Simulation summary

1. interstitial H in the near-interface region of the Al₂O₃/GaN(0001) system, 2.5 Å into the GaN from interface 1, the Ga face, (0001), of GaN against Al2O3, bonded to 1 N at charge +1, bonded to 2 Ga at charge -1: HSE (remark: one site in one model; one charge is only metastable; its depth differs with its charge; this method missed its lab check) thermodynamic charge transition level ε(+1/0) referenced to the GaN valence band maximum 4.34 eV, trap level (+1/0) below EC of GaN -1.13 eV, defect level (+1/0) above EV of a-Al₂O₃ 4.74 eV, CTL (+1/0) depth below the a-Al₂O₃ CBM 0.70 eV
2. interface-adjacent H interstitial at the coherent Al₀.₂₅Ga₀.₇₅N/GaN(0001) heterointerface, 5.0 Å into the Al0.25Ga0.75N from interface 1, the Ga face, (0001), of GaN against Al0.25Ga0.75N, bonded to 1 N at charge +1, bonded to 1 Al + 2 Ga at charge -1: HISS (remark: one site in one model; one charge is only metastable; the same calculation in HSE06 missed its lab check) thermodynamic charge transition level ε(+1/0) referenced to the GaN valence band maximum 4.15 eV
3. O vacancy near the interface of SiO₂ on the polar faces of GaN, 0.7 Å into the amorphous SiO2 from interface 1, the Ga face, (0001), of GaN against SiO2: HISS (remark: one site in one model; the same calculation in HSE06 missed its lab check) thermodynamic charge transition level ε(+2/0) referenced to the GaN valence band maximum 2.23 eV, thermodynamic charge transition level ε(0/-1) referenced to the GaN valence band maximum 3.87 eV
4. an N vacancy near the interface of Si3N4 on the polar faces of GaN, 1.4 Å into the amorphous Si3N4 from interface 2, the N face, (000-1), of GaN against Si3N4, at a site bonded to 3 Si: HISS (remark: one site in one model; not converged with the cell's size; the same calculation in HSE06 missed its lab check) thermodynamic charge transition level ε(+1/-1) referenced to the GaN valence band maximum 3.11 eV
5. V_N near the interface of coherently strained Al₀.₅Ga₀.₅N on GaN(0001), 6.2 Å into the GaN from interface 2, the N face, (000-1), of GaN against Al0.5Ga0.5N, at a site bonded to 4 Ga: HISS (remark: one site in one model; a metastable level in HSE06; the same calculation in HSE06 missed its lab check) thermodynamic charge transition level ε(+3/+2) referenced to the GaN valence band maximum 0.90 eV, thermodynamic charge transition level ε(+2/+1) referenced to the GaN valence band maximum 0.85 eV